Simulation summary

We ran RPBE on rescaled r2SCAN geometries on a free-standing 0.43 nm thick (0001) film of Os (P63/mmc) (2 atomic layers, 300 K, current along [11-20]) (remark: not checked against measurements) and found that its Sharvin conductance per unit width is 9.25 G₀/nm, its ballistic conductance per unit cross-sectional area is 1.64 ×10¹⁵ S/m², its area-normalized ballistic conductance relative to bulk is 1.41 and its conductivity ratio σ/σ$_{bulk}$ assuming equal, constant relaxation times is 1.05.
We ran r2SCAN meta-GGA on a freestanding 0.94-nm-thick (10-10)-oriented thin film of Ru (No. 194) (8 atomic layers, both surfaces Ru-terminated and cleaved 0.78 Å above the next layer, T = 300 K, transport along [1-210]) (remark: not checked against measurements; magnetic here, unlike the bulk, perhaps spuriously; functionals differ widely on its moments) and found that its Sharvin conductance per unit width is 16.6 G₀/nm, its ballistic conductance per unit cross-sectional area is 1.37 ×10¹⁵ S/m², its area-normalized ballistic conductance relative to bulk is 0.942, its conductivity ratio σ/σ$_{bulk}$ assuming equal, constant relaxation times is 0.712 and its majority-spin ballistic conductance fraction G$_{maj}$/(G$_{maj}$ + G$_{min}$) is 53 %.
When a free-standing 0.64 nm thick (110) film of IrAl (Pm-3m) (3 atomic layers, with 7.9 N atoms/nm² adsorbed in an ordered layer on the top face, 300 K, current along [1-10]) is calculated with RPBE on rescaled r2SCAN geometries (remark: not checked against measurements), the width-normalized ballistic conductance at ΔE$_F$ = -0.2 eV is 6.23 G₀/nm, the width-normalized ballistic conductance at ΔE$_F$ = -0.1 eV is 5.99 G₀/nm, the width-normalized ballistic conductance at ΔE$_F$ = +0.1 eV is 4.44 G₀/nm and the width-normalized ballistic conductance at ΔE$_F$ = +0.2 eV is 3.74 G₀/nm.
When a freestanding 1.86-nm-thick (100)-oriented thin film of Ni-Al compound NiAl (No. 221) (13-atomic-layer slab, Al termination on both surfaces, 300 K, current ∥ [011]) is calculated with r2SCAN meta-GGA (remark: not checked against measurements), the width-normalized ballistic conductance at ΔE$_F$ = -0.2 eV is 24.4 G₀/nm, the width-normalized ballistic conductance at ΔE$_F$ = -0.1 eV is 23.6 G₀/nm, the width-normalized ballistic conductance at ΔE$_F$ = +0.1 eV is 24.4 G₀/nm and the width-normalized ballistic conductance at ΔE$_F$ = +0.2 eV is 24.4 G₀/nm.
When a freestanding 0.77-nm-thick (100)-oriented thin film of NiSi (nickel silicide) (No. 62) (12-atomic-layer slab, both surfaces Si-terminated, unrelaxed spacing of 0.87 Å to the subsurface Ni layer, ordered F adlayer (5.4 atoms/nm²) on the top surface, T = 300 K, transport along [001]) is calculated with r2SCAN meta-GGA (remark: not checked against measurements), the Sharvin conductance per unit width is 4.22 G₀/nm, the ballistic conductance per unit cross-sectional area is 0.426 ×10¹⁵ S/m², the area-normalized ballistic conductance relative to bulk is 0.848, the conductivity ratio σ/σ$_{bulk}$ assuming equal, constant relaxation times is 0.402 and the fraction of the adsorbate-free film's ballistic conductance along the same lattice direction is 1.07.
We ran RPBE on rescaled r2SCAN geometries on a free-standing 1.35 nm thick (100) film of Ir (Fm-3m) (7 atomic layers, 300 K, current along [011]) (remark: not checked against measurements) and found that its Sharvin conductance per unit width is 29.2 G₀/nm, its ballistic conductance per unit cross-sectional area is 1.66 ×10¹⁵ S/m², its area-normalized ballistic conductance relative to bulk is 0.833 and its conductivity ratio σ/σ$_{bulk}$ assuming equal, constant relaxation times is 0.677.
We ran r2SCAN meta-GGA on a freestanding 1.45-nm-thick (111)-oriented thin film of Cu (No. 225) (7 atomic layers thick, [10-1] transport direction, T = 300 K) (remark: not checked against measurements) and found that its width-normalized ballistic conductance at ΔE$_F$ = -0.2 eV is 21.8 G₀/nm, its width-normalized ballistic conductance at ΔE$_F$ = -0.1 eV is 22.2 G₀/nm, its width-normalized ballistic conductance at ΔE$_F$ = +0.1 eV is 22.7 G₀/nm and its width-normalized ballistic conductance at ΔE$_F$ = +0.2 eV is 22.6 G₀/nm.
When a freestanding 0.23-nm-thick (110)-oriented thin film of Ta (No. 229) (1 atom thick, at 300 K, current in the [1-1-1] direction) is calculated with r2SCAN meta-GGA (remark: not checked against measurements), the Sharvin conductance per unit width is 6.92 G₀/nm, the ballistic conductance per unit cross-sectional area is 2.29 ×10¹⁵ S/m², the area-normalized ballistic conductance relative to bulk is 1.34 and the conductivity ratio σ/σ$_{bulk}$ assuming equal, constant relaxation times is 1.41.
When a free-standing 1.9 nm thick (110) film of RuAl (Pm-3m) (9 atomic layers, with 7.9 H atoms/nm² adsorbed in an ordered layer on the top face, 300 K, current along [001]) is calculated with PBEsol on rescaled r2SCAN geometries (remark: not checked against measurements; a slightly lower magnetic state may exist), the Sharvin conductance per unit width is 27.9 G₀/nm, the ballistic conductance per unit cross-sectional area is 1.14 ×10¹⁵ S/m², the area-normalized ballistic conductance relative to bulk is 0.892 and the conductivity ratio σ/σ$_{bulk}$ assuming equal, constant relaxation times is 0.696.
We ran r2SCAN meta-GGA on a freestanding 0.22-nm-thick (110)-oriented thin film of W (No. 229) (1 atom thick, at 300 K, current in the [1-1-1] direction) (remark: not checked against measurements) and found that its width-normalized ballistic conductance at ΔE$_F$ = -0.2 eV is 8.94 G₀/nm, its width-normalized ballistic conductance at ΔE$_F$ = -0.1 eV is 8.88 G₀/nm, its width-normalized ballistic conductance at ΔE$_F$ = +0.1 eV is 8.87 G₀/nm and its width-normalized ballistic conductance at ΔE$_F$ = +0.2 eV is 8.90 G₀/nm.
When a freestanding 0.66-nm-thick (111)-oriented thin film of Rh (No. 225) (3-atomic-layer slab, ordered N adsorption on the top side at a coverage of 8 × 10¹⁴ atoms/cm², conduction along [10-1] at 300 K) is calculated with r2SCAN meta-GGA (remark: not checked against measurements; magnetic here, unlike the bulk, perhaps spuriously; functionals differ widely on its moments; the adsorbed layer is unstable against desorbing as molecules), the Sharvin conductance per unit width is 11.2 G₀/nm, the ballistic conductance per unit cross-sectional area is 1.31 ×10¹⁵ S/m², the area-normalized ballistic conductance relative to bulk is 0.567, the conductivity ratio σ/σ$_{bulk}$ assuming equal, constant relaxation times is 0.327, the majority-spin ballistic conductance fraction G$_{maj}$/(G$_{maj}$ + G$_{min}$) is 48 % and the fraction of the adsorbate-free film's ballistic conductance along the same lattice direction is 0.631.
We ran PBEsol + non-self-consistent spin-orbit coupling on rescaled r2SCAN geometries on a freestanding 3.01-nm-thick (111)-oriented thin film of Rh-Al compound RhAl (No. 221) (35-atomic-layer slab, Al termination on both surfaces, 300 K, current ∥ [1-21]) (remark: not checked against measurements) and found that its Sharvin conductance per unit width is 14.8 G₀/nm, its ballistic conductance per unit cross-sectional area is 0.381 ×10¹⁵ S/m², its area-normalized ballistic conductance relative to bulk is 0.873 and its conductivity ratio σ/σ$_{bulk}$ assuming equal, constant relaxation times is 0.681.
We ran PBEsol + non-self-consistent spin-orbit coupling on rescaled r2SCAN geometries on a free-standing 0.88 nm thick (0001) film of NbSi2 (P6222) (4 atomic layers, 300 K, current along [11-20]) (remark: not checked against measurements) and found that its Sharvin conductance per unit width is 6.99 G₀/nm, its ballistic conductance per unit cross-sectional area is 0.619 ×10¹⁵ S/m², its area-normalized ballistic conductance relative to bulk is 1.72 and its conductivity ratio σ/σ$_{bulk}$ assuming equal, constant relaxation times is 1.45.
When a freestanding 1.36-nm-thick (111)-oriented thin film of Pt (No. 225) (6 atomic layers thick, [10-1] transport direction, T = 300 K) is calculated with DFT (PBEsol) (remark: not checked against measurements), the Sharvin conductance per unit width is 31.9 G₀/nm, the ballistic conductance per unit cross-sectional area is 1.82 ×10¹⁵ S/m², the area-normalized ballistic conductance relative to bulk is 0.853 and the conductivity ratio σ/σ$_{bulk}$ assuming equal, constant relaxation times is 0.729.
When a freestanding 1.2-nm-thick (111)-oriented thin film of Co (No. 225) (6 atomic layers thick, [10-1] transport direction, T = 300 K) is calculated with RPBE on rescaled PBEsol geometries (remark: not checked against measurements), the width-normalized ballistic conductance at ΔE$_F$ = -0.2 eV is 19.9 G₀/nm, the width-normalized ballistic conductance at ΔE$_F$ = -0.1 eV is 18.3 G₀/nm, the width-normalized ballistic conductance at ΔE$_F$ = +0.1 eV is 20.0 G₀/nm and the width-normalized ballistic conductance at ΔE$_F$ = +0.2 eV is 21.3 G₀/nm.
When a freestanding 3.05-nm-thick (001)-oriented thin film of Ti-Al compound TiAl (No. 123) (indices of the four-atom cell, 15 atomic layers, both faces Al-terminated, 300 K, current along [1-10]) is calculated with RPBE on rescaled r2SCAN geometries (remark: not checked against measurements), the Sharvin conductance per unit width is 28.2 G₀/nm, the ballistic conductance per unit cross-sectional area is 0.708 ×10¹⁵ S/m², the area-normalized ballistic conductance relative to bulk is 0.841 and the conductivity ratio σ/σ$_{bulk}$ assuming equal, constant relaxation times is 0.744.
We ran r2SCAN meta-GGA on a freestanding 1.48-nm-thick (100)-oriented thin film of TiN (titanium nitride) (No. 225) (7 atomic layers thick, [001] transport direction, T = 300 K) (remark: not checked against measurements) and found that its Sharvin conductance per unit width is 21.9 G₀/nm, its ballistic conductance per unit cross-sectional area is 1.14 ×10¹⁵ S/m², its area-normalized ballistic conductance relative to bulk is 1.02 and its conductivity ratio σ/σ$_{bulk}$ assuming equal, constant relaxation times is 0.915.
We ran DFT (PBEsol) on a freestanding 1.27-nm-thick (100)-oriented thin film of Co-Al compound CoAl (No. 221) (9-atomic-layer slab, Al termination on both surfaces, 300 K, current ∥ [011]) (remark: not checked against measurements) and found that its Sharvin conductance per unit width is 9.91 G₀/nm, its ballistic conductance per unit cross-sectional area is 0.604 ×10¹⁵ S/m², its area-normalized ballistic conductance relative to bulk is 1.39, its conductivity ratio σ/σ$_{bulk}$ assuming equal, constant relaxation times is 1.26 and its majority-spin ballistic conductance fraction G$_{maj}$/(G$_{maj}$ + G$_{min}$) is 72 %.
When a free-standing 0.68 nm thick (110) film of WSi2 (I4/mmm) (3 atomic layers, with 5.6 H atoms/nm² adsorbed in an ordered layer on the top face, 300 K, current along [1-10]) is calculated with RPBE on rescaled r2SCAN geometries (remark: not checked against measurements), the width-normalized ballistic conductance at ΔE$_F$ = -0.2 eV is 5.75 G₀/nm, the width-normalized ballistic conductance at ΔE$_F$ = -0.1 eV is 5.23 G₀/nm, the width-normalized ballistic conductance at ΔE$_F$ = +0.1 eV is 3.47 G₀/nm and the width-normalized ballistic conductance at ΔE$_F$ = +0.2 eV is 3.69 G₀/nm.
When a freestanding 1.78-nm-thick (10-10)-oriented thin film of TaN (tantalum nitride) (No. 187) ([0001] transport at 300 K, 14 atomic planes, top and bottom surfaces differ, upper one terminated by Ta) is calculated with PBEsol on rescaled r2SCAN geometries (remark: not checked against measurements), the width-normalized ballistic conductance at ΔE$_F$ = -0.2 eV is 9.30 G₀/nm, the width-normalized ballistic conductance at ΔE$_F$ = -0.1 eV is 9.70 G₀/nm, the width-normalized ballistic conductance at ΔE$_F$ = +0.1 eV is 5.42 G₀/nm and the width-normalized ballistic conductance at ΔE$_F$ = +0.2 eV is 4.32 G₀/nm.
When a freestanding 1.15-nm-thick (100)-oriented thin film of ZrN (zirconium nitride) (No. 225) (5 atomic layers thick, [011] transport direction, T = 300 K) is calculated with r2SCAN meta-GGA (remark: not checked against measurements), the Sharvin conductance per unit width is 14.9 G₀/nm, the ballistic conductance per unit cross-sectional area is 1.01 ×10¹⁵ S/m², the area-normalized ballistic conductance relative to bulk is 0.892 and the conductivity ratio σ/σ$_{bulk}$ assuming equal, constant relaxation times is 0.790.
We ran PBEsol on rescaled r2SCAN geometries on a freestanding 3.07-nm-thick (111)-oriented thin film of CoSi$_2$ (cobalt silicide) (No. 225) (30-atomic-layer slab, both surfaces Si-terminated, unrelaxed spacing of 0.77 Å to the subsurface Co layer, ordered H adlayer (8.2 atoms/nm²) on the top surface, T = 300 K, transport along [10-1]) (remark: not checked against measurements) and found that its width-normalized ballistic conductance at ΔE$_F$ = -0.2 eV is 30.0 G₀/nm, its width-normalized ballistic conductance at ΔE$_F$ = -0.1 eV is 28.6 G₀/nm, its width-normalized ballistic conductance at ΔE$_F$ = +0.1 eV is 27.0 G₀/nm and its width-normalized ballistic conductance at ΔE$_F$ = +0.2 eV is 25.3 G₀/nm.
We ran PBEsol + non-self-consistent spin-orbit coupling on rescaled r2SCAN geometries on a freestanding 1.19-nm-thick (101)-oriented thin film of MoSi$_2$ (molybdenum silicide) (No. 139) (slab of 12 atomic planes cleaved to leave Si 0.99 Å above the underlying Mo plane on each face, conduction along [010] at 300 K) (remark: not checked against measurements) and found that its width-normalized ballistic conductance at ΔE$_F$ = -0.2 eV is 8.38 G₀/nm, its width-normalized ballistic conductance at ΔE$_F$ = -0.1 eV is 8.29 G₀/nm, its width-normalized ballistic conductance at ΔE$_F$ = +0.1 eV is 6.64 G₀/nm and its width-normalized ballistic conductance at ΔE$_F$ = +0.2 eV is 5.24 G₀/nm.
We ran RPBE on rescaled r2SCAN geometries on a freestanding 0.42-nm-thick (0001)-oriented thin film of VSi$_2$ (vanadium silicide) (No. 180) (2 atomic layers thick, [11-20] transport direction, T = 300 K) (remark: not checked against measurements) and found that its Sharvin conductance per unit width is 1.86 G₀/nm, its ballistic conductance per unit cross-sectional area is 0.338 ×10¹⁵ S/m², its area-normalized ballistic conductance relative to bulk is 0.812, its conductivity ratio σ/σ$_{bulk}$ assuming equal, constant relaxation times is 1.75 and its fraction of the ballistic conductance carried by the more conductive spin channel is 50 %.
When a freestanding 2.3-nm-thick (111)-oriented thin film of Al (No. 225) (10 atomic layers thick, [1-21] transport direction, T = 300 K) is calculated with r2SCAN meta-GGA (remark: not checked against measurements), the width-normalized ballistic conductance at ΔE$_F$ = -0.2 eV is 35.4 G₀/nm, the width-normalized ballistic conductance at ΔE$_F$ = -0.1 eV is 36.4 G₀/nm, the width-normalized ballistic conductance at ΔE$_F$ = +0.1 eV is 36.1 G₀/nm and the width-normalized ballistic conductance at ΔE$_F$ = +0.2 eV is 36.8 G₀/nm.
When a freestanding 0.57-nm-thick (110)-oriented thin film of Cu-Al compound CuAl$_2$ (No. 140) ([1-1-1] transport at 300 K, 5-atomic-layer slab with two Al-terminated surfaces, each cleaved 1.35 Å above the underlying Al layer) is calculated with RPBE on rescaled r2SCAN geometries (remark: not checked against measurements), the width-normalized ballistic conductance at ΔE$_F$ = -0.2 eV is 6.98 G₀/nm, the width-normalized ballistic conductance at ΔE$_F$ = -0.1 eV is 7.26 G₀/nm, the width-normalized ballistic conductance at ΔE$_F$ = +0.1 eV is 7.57 G₀/nm and the width-normalized ballistic conductance at ΔE$_F$ = +0.2 eV is 6.91 G₀/nm.
When a freestanding 1.12-nm-thick (10-10)-oriented thin film of MoP (molybdenum phosphide) (No. 187) (asymmetric slab of 8 atomic layers, ordered H adlayer of 9.7 atoms/nm² on the P-terminated top surface, T = 300 K, transport along [1-210]) is calculated with PBEsol on rescaled r2SCAN geometries (remark: not checked against measurements), the width-normalized ballistic conductance at ΔE$_F$ = -0.2 eV is 8.20 G₀/nm, the width-normalized ballistic conductance at ΔE$_F$ = -0.1 eV is 7.96 G₀/nm, the width-normalized ballistic conductance at ΔE$_F$ = +0.1 eV is 7.58 G₀/nm and the width-normalized ballistic conductance at ΔE$_F$ = +0.2 eV is 8.04 G₀/nm.
We ran PBEsol on rescaled r2SCAN geometries on a freestanding 0.45-nm-thick (100)-oriented thin film of NiSi$_2$ (nickel silicide) (No. 225) (3-atomic-layer slab, Si termination on both surfaces, 300 K, current ∥ [011]) (remark: not checked against measurements) and found that its Sharvin conductance per unit width is 8.85 G₀/nm, its ballistic conductance per unit cross-sectional area is 1.53 ×10¹⁵ S/m², its area-normalized ballistic conductance relative to bulk is 2.61 and its conductivity ratio σ/σ$_{bulk}$ assuming equal, constant relaxation times is 3.54.
When a freestanding 1.17-nm-thick (110)-oriented thin film of Nb (No. 229) (5 atomic layers thick, [1-1-1] transport direction, T = 300 K) is calculated with r2SCAN meta-GGA (remark: not checked against measurements), the width-normalized ballistic conductance at ΔE$_F$ = -0.2 eV is 23.3 G₀/nm, the width-normalized ballistic conductance at ΔE$_F$ = -0.1 eV is 21.9 G₀/nm, the width-normalized ballistic conductance at ΔE$_F$ = +0.1 eV is 19.5 G₀/nm and the width-normalized ballistic conductance at ΔE$_F$ = +0.2 eV is 18.5 G₀/nm.
We ran RPBE on rescaled r2SCAN geometries on a freestanding 0.48-nm-thick (111)-oriented thin film of Au (No. 225) (2 atomic layers thick, [1-21] transport direction, T = 300 K) (remark: not checked against measurements) and found that its width-normalized ballistic conductance at ΔE$_F$ = -0.2 eV is 5.10 G₀/nm, its width-normalized ballistic conductance at ΔE$_F$ = -0.1 eV is 5.43 G₀/nm, its width-normalized ballistic conductance at ΔE$_F$ = +0.1 eV is 5.63 G₀/nm and its width-normalized ballistic conductance at ΔE$_F$ = +0.2 eV is 5.63 G₀/nm.
When a freestanding 1.71-nm-thick (001)-oriented thin film of TaP (tantalum phosphide) (No. 109) (12 atomic layers thick, inequivalent surfaces, Ta termination on top, T = 300 K, current ∥ the more conductive in-plane ⟨100⟩ axis) is calculated with r2SCAN meta-GGA (remark: not checked against measurements; magnetic here, unlike the bulk, perhaps spuriously; functionals differ widely on its moments), the width-normalized ballistic conductance at ΔE$_F$ = -0.2 eV is 9.55 G₀/nm, the width-normalized ballistic conductance at ΔE$_F$ = -0.1 eV is 8.17 G₀/nm, the width-normalized ballistic conductance at ΔE$_F$ = +0.1 eV is 5.92 G₀/nm and the width-normalized ballistic conductance at ΔE$_F$ = +0.2 eV is 5.26 G₀/nm.
We ran RPBE on rescaled r2SCAN geometries on a free-standing 0.44 nm thick (100) film of Ru2Si (Pnma) (10 atomic layers, both faces Ru-terminated and cut 0.18 Å above the next Si layer, 300 K, current along [001]) (remark: not checked against measurements; functionals differ widely on its moments) and found that its width-normalized ballistic conductance at ΔE$_F$ = -0.2 eV is 3.08 G₀/nm, its width-normalized ballistic conductance at ΔE$_F$ = -0.1 eV is 2.95 G₀/nm, its width-normalized ballistic conductance at ΔE$_F$ = +0.1 eV is 2.37 G₀/nm and its width-normalized ballistic conductance at ΔE$_F$ = +0.2 eV is 2.66 G₀/nm.